Computed values

- K2RuMoO6 in P4/mmm, neutral interstitial H atom (H_i), 30-atom cell: AM05 density of electronic states g(E) within roughly 0.4 eV on either side of the Fermi level 0.320 states/eV per atom
- Nb$_2$CP MAX phase: LAK density of electronic states g(E) within roughly 0.4 eV on either side of the Fermi level 0.325 states/eV per atom